First-principles data

r2SCAN+rVV10 run on free-standing (100) slab of tetragonal (P42/nmc) Hf0.5Zr0.5O2 with 8 cation layers, indexed with a = 3.6 Å, b = 3.6 Å, c = 5.2 Å, alternating Hf/Zr planes, +1.5% in-plane biaxial strain, unpassivated (remark: not checked against measurements; the film left that phase as it relaxed, and what it became depends on the search) finished: bond length averaged over cation layer 1 as counted from each of the two surfaces = 2.112 Å, bond length averaged over cation layer 2 as counted from each of the two surfaces = 2.136 Å, bond length averaged over cation layer 3 as counted from each of the two surfaces = 2.114 Å, bond length averaged over cation layer 4 as counted from each of the two surfaces = 2.123 Å
r2SCAN+rVV10 run on polar o-phase (Pca21) HfO2 (101) film with 8 layers of metal ions and vacuum on both sides, polar along c, 1 N_O (positive face) and 1 F_O (negative face) per 36 Å² surface cell (remark: not checked against measurements) finished: average bond length in cation layer 1 from the positive polar surface = 2.046 Å, average bond length in cation layer 2 from the positive polar surface = 2.122 Å, average bond length in cation layer 3 from the positive polar surface = 2.142 Å, average bond length in cation layer 4 from the positive polar surface = 2.129 Å, average bond length in cation layer 5 from the positive polar surface = 2.127 Å, average bond length in cation layer 6 from the positive polar surface = 2.129 Å
r2SCAN+rVV10 run on free-standing brookite TiO2(100) slab with 6 cation layers, orientation given in the axes of a 9.2 × 5.4 × 5.1 Å cell, both faces clean (remark: not checked against measurements) finished: bond length averaged over cation layer 1 as counted from each of the two surfaces = 1.852 Å, bond length averaged over cation layer 2 as counted from each of the two surfaces = 1.941 Å, bond length averaged over cation layer 3 as counted from each of the two surfaces = 1.944 Å
r2SCAN+rVV10 run on a free-standing (111) film of 8 cation layers cut from polar orthorhombic (Pca21) ZrO2, polar axis c, bare (remark: not checked against measurements) finished: average bond length in cation layer 1 from the positive polar surface = 2.111 Å, average bond length in cation layer 2 from the positive polar surface = 2.139 Å, average bond length in cation layer 3 from the positive polar surface = 2.141 Å, average bond length in cation layer 4 from the positive polar surface = 2.139 Å, average bond length in cation layer 5 from the positive polar surface = 2.138 Å, average bond length in cation layer 6 from the positive polar surface = 2.137 Å